Computed values

* short-circuited V(001)/PbTiO3(001)/V(001) capacitor with a tetragonal P4mm film, 16 cation planes thick, ending in TiO2 below and PbO above, bcc V strained to fit the film, abrupt single-domain model, polarized away from the top interface, planes counted from the interface that the polarization points away from: r2SCAN+rVV10 (remark: not checked against measurements; the electrode is strained by up to 7.9%) out-of-plane polar offset Δz(cation–anion) at cation plane 13 0.36 Å, out-of-plane polar offset Δz(cation–anion) at cation plane 14 0.24 Å, out-of-plane polar offset Δz(cation–anion) at cation plane 15 0.30 Å, out-of-plane polar offset Δz(cation–anion) at cation plane 16 0.10 Å
* shorted SrRuO3(001)/BaTiO3(001)/SrRuO3(001) MFM stack (tetragonal P4mm ferroelectric, SrO electrode termination), 17 cation planes thick, ending in TiO2, cubic perovskite SrRuO3 strained to fit the film, abrupt single-domain model, with Hf in place of all the outermost cations at its top interface, polarized away from the top interface, planes counted from the interface that the polarization points away from: r2SCAN+rVV10 (remark: not checked against measurements) out-of-plane polar offset Δz(cation–anion) at cation plane 13 0.10 Å, out-of-plane polar offset Δz(cation–anion) at cation plane 14 0.08 Å, out-of-plane polar offset Δz(cation–anion) at cation plane 15 0.10 Å, out-of-plane polar offset Δz(cation–anion) at cation plane 16 0.09 Å, out-of-plane polar offset Δz(cation–anion) at cation plane 17 0.06 Å